When AgLiPtH2 (C2/c, #15) is calculated with PET-OMat-S (machine-learned potential), the elastic Debye temperature θ_D is 258.1 K.

When Pt2Ni2FeY (Amm2, #38) is calculated with SevenNet-0 (machine-learned potential), the elastic Debye temperature θ_D is 270.4 K.